First-principles data

tetragonal NiVBaP2 (I-4m2) by PBEsol+SOC => calculated band gap 0.0 eV
Ta2Al (I4/mmm) by DFT (r2SCAN) => calculated band gap 0.0 eV; vs lab value: Ta2Al (P42/mnm): band gap = 0 eV (metallic, no gap)
Ni5SnSb (P4/mmm), on the lattice of Pt5SnSb by hybrid DFT (HSE06) => calculated band gap 0.0 eV
monoclinic InSe (C2/m) by HSE06+D3 => calculated band gap 1.9 eV; vs lab value: InSe (γ, R3m): band gap = 1.25 eV (single crystal, 298 K, PL peak energy, exfoliated multilayer flake about 20 nm thick, photoluminescence)
monoclinic WMgO4, (001)-plane biaxial strain: +1.6%, cell clamped out of plane by mTASK => calculated band gap 4.4 eV; vs lab value: unstrained WMgO4 (wolframite, P2/c): band gap = 4.06 eV (direct, optical absorption)
Ag2GaInO4 (P-3m1) by DFT (PBEsol) => calculated band gap 0.4 eV
cubic Al2La6O (Fm-3m), uniaxial strain ε = +1.5% along [110] by HISS => calculated band gap 0.0 eV
tetragonal NbLuO4 (P4/nbm) by hybrid DFT (HSE06) => calculated band gap 5.1 eV
Fr2Na3I5 (C2/m) by HISS => calculated band gap 4.7 eV
tetragonal CoCu2Ba2O2S2 (I4/mmm), at p = 6 GPa by EV93 => calculated band gap 0.0 eV
Ba2Ca2As2O (I4/mmm) by r2SCAN0 => calculated band gap 2.0 eV
rutile-type WO2, under biaxial strain of -1% in the (100) plane by hybrid DFT (HSE06) => calculated band gap 0.0 eV
Rb2TlInBr4 (P2/m) by optB88-vdW => calculated band gap 2.7 eV
orthorhombic ordered SrSe0.8Te0.2 (Immm), cell parameters taken from Ba5Se4Te by TASK => calculated band gap 3.9 eV
BaSrCa2Sb2 (I4mm) by HISS+SOC => calculated band gap 0.5 eV
rhombohedral ordered PbS0.6Se0.4 (R-3m), uniaxial strain ε = -1.5% along [0001] by r2SCAN+rVV10 => calculated band gap 0.4 eV